Task: estimate the rev-vdW-DF2//r2SCAN+rVV10 result for (2,4-dimethylpentadienyl)(ethylcyclopentadienyl)ruthenium adsorbed on a full inhibitor layer of pyridine (bound by pyridine → pyridine*; 2.5 per nm²), less one molecule per cell, on bare Ru(0001) (1.57 nm² cell) (remark: not checked against measurements).
Answer: molecular adsorption energy (negative if bound) -1.01 eV

Task: estimate the r2SCAN+rVV10 result for (2,4-dimethylpentadienyl)(ethylcyclopentadienyl)ruthenium adsorbed on amorphous SiO2 with a methylated surface, used as a model of SiOCH, having 2.8 Si-CH3 and 1.4 OH per square nanometer (simulation cell cross-section 1.45 nm²) (remark: not checked against measurements; one patch of a glass that a learned potential made; the slab may have a lower form).
Answer: molecular adsorption energy (negative if bound) -0.97 eV

Task: estimate the r2SCAN+rVV10 result for bis(ethylcyclopentadienyl)ruthenium adsorbed on a full inhibitor layer of 2,2,6,6-tetramethyl-3,5-heptanedione (enol) (bound by Hthd + NH2* → C11H19O2* + NH3; 1.7 per nm²) on a-Si3N4 slab terminated by NH2 (4.3 nm⁻²) and NH (4.3 nm⁻²) (simulation cell cross-section 1.16 nm²) (remark: not checked against measurements; one patch of a glass that a learned potential made; the slab has a lower form).
Answer: molecular adsorption energy (negative if bound) -0.78 eV

Task: estimate the rev-vdW-DF2//r2SCAN+rVV10 result for tetrakis(ethylmethylamido)hafnium adsorbed on a full inhibitor layer of butylphosphonic acid (bound by BuPO3H2 → PC4H10O3* + ½ H2; 5.4 per nm²) on clean tungsten (110) surface (simulation cell cross-section 1.48 nm²) (remark: not checked against measurements).
Answer: molecular adsorption energy (negative if bound) -0.62 eV